{"formula": "trigonal InGaAlN3", "sg": "P3m1", "xc": "PBE", "remark": "doubtful", "average ε_∞": 7.034, "static refractive index n(0) averaged over directions": 2.652}
{"formula": "trigonal Al3As2Sb", "sg": "P3m1", "xc": "PBE", "remark": "doubtful", "average ε_∞": 10.75, "static refractive index n(0) averaged over directions": 3.279}
{"formula": "trigonal HgZn3S4", "sg": "P3m1", "xc": "PBEsol", "remark": "doubtful", "average ε_∞": 6.989, "static refractive index n(0) averaged over directions": 2.644}
{"formula": "hexagonal CdS", "sg": "P63mc", "case": "0.5 GPa", "xc": "PBE", "remark": "doubtful", "average ε_∞": 6.252, "static refractive index n(0) averaged over directions": 2.501, "lab value": "CdS (phase not stated) at ambient pressure: refractive index 2.5 (average index, visible); CdS (wurtzite, P63mc) at ambient pressure: electronic permittivity 5.4"}
{"formula": "orthorhombic NaI", "sg": "Cmmm", "xc": "PBE+D3(BJ)", "average ε_∞": 3.565, "static refractive index n(0) averaged over directions": 1.888, "lab value": "NaI (NaCl type, Fm-3m): refractive index 1.775 (at 589 nm, 291 K); NaI (rock-salt, Fm-3m): electronic permittivity 2.91 (square of optical refractive index)"}
{"formula": "rock-salt PbTe", "sg": "Fm-3m", "case": "+1.2% uniaxial strain parallel to [001]", "xc": "PBEsol", "remark": "doubtful", "average ε_∞": 30.69, "static refractive index n(0) averaged over directions": 5.540, "lab value": "unstrained PbTe (Fm-3m): refractive index 5.5 (infrared, over 3.5-40 um); unstrained PbTe (cubic, Fm-3m): electronic permittivity 33"}
{"formula": "monoclinic HfSe2", "sg": "P21/c", "case": "+2% (100) biaxial strain", "xc": "PBE", "remark": "doubtful", "average ε_∞": 13.13, "static refractive index n(0) averaged over directions": 3.623, "lab value": "unstrained HfSe2 (P-3m1): electronic permittivity 8.05 (in the basal plane, infrared reflectivity), refractive index 2.84"}
{"formula": "Ga2BP3", "sg": "P3m1", "xc": "PBEsol", "remark": "doubtful", "average ε_∞": 10.75, "static refractive index n(0) averaged over directions": 3.278}